Simulation summary

With LDA, we obtain for Zn2ScLa [Fm-3m] a volume per atom of 21.3 A^3/atom.
With PET-OMat-S (machine-learned potential), we obtain for Ni3Ca2 [P-3m1] an isotropic shear modulus μ (Hill approximation) of 22.61 GPa, a Hill-averaged Young's modulus of 56.92 GPa, an elastic stiffness c11 of 116.2 GPa, an elastic stiffness c12 of 40.74 GPa, an elastic stiffness c13 of 7.20 GPa and an elastic stiffness c33 of 52.25 GPa.
With AM05+SOC, we obtain for HfNbS4 [P-6m2] a mean density of states in a window of roughly ±0.2 eV centred on EF of 0.548 states/eV per atom.
Calculations on Zn2Ni2NbTi [P-3m1] (at 10 GPa) with PBEsol yield a volume per atom of 12.5 A^3/atom.
Calculations on ScGaAlN3 [Imm2] (at 7.5 GPa) with PBEsol yield a largest N–ligand distance in the first coordination shell of 2.165 Å and a relative volume variation of -3.053 %.
Calculations on Al3AgAs2Te2 [P-4m2] (+0.8% biaxial strain in the (100) plane) with PBEsol (remark: without LO-TO splitting) yield an ω_max(Γ) of 366 1/cm.
Calculations on Sn3GeS2Se6 [P3m1] (+2.4% uniaxial strain along [1-100], other dimensions held) with HSE06+D3(BJ) yield a theoretical minimum vertical band gap of 1.094 eV.
Calculations on CaSnTe2 [P4/mmm] with HSE06 yield a theoretical Eg of 0.65 eV.
Calculations on La3Au [P4/mmm] with r2SCAN+D4 yield a mean density of states in a window of roughly ±0.2 eV centred on EF of 1.420 states/eV per atom and an average Fermi velocity of 2.993 10⁵ m/s.
With PBEsol, we obtain for In2LaCsI6 [R3] (+1.6% biaxial strain in the (0001) plane) an energy relative to the unstrained structure of 0.987 meV/atom and a mean in-plane stress (negative in compression) of 0.203 GPa.
Calculations on CuHfY [P4/nmm] with MACE-MPA-0 (machine-learned potential) yield a volume per atom of 22.4 A^3/atom.
With PET-OMat-S (machine-learned potential), we obtain for PtPdTi6 [Pm-3] (+1.5% biaxial strain in the (110) plane) an energy relative to the unstrained structure of 4.247 meV/atom and a mean in-plane stress (negative in compression) of 2.826 GPa.
Calculations on Rb3VSe4 [I-43m] with r2SCAN+SOC yield a volume per atom of 35.1 A^3/atom.
With PBEsol+D3(BJ), we obtain for MgHg2SeTe2 [Imm2] (at 3 GPa) a volume per atom of 29.0 A^3/atom.
Calculations on SrCsP [R-3m] with PBEsol yield a mean density of states in a window of roughly ±0.2 eV centred on EF of 0.413 states/eV per atom, an isotropic shear modulus μ (Hill approximation) of 7.50 GPa, a Hill-averaged Young's modulus of 20.22 GPa, an elastic stiffness c11 of 33.63 GPa, an elastic stiffness c12 of 11.07 GPa and an elastic stiffness c13 of 17.83 GPa.
Calculations on Cu2AgAsTe4 [I-42m] with r2SCAN yield a mean density of states in a window of roughly ±0.2 eV centred on EF of 0.208 states/eV per atom.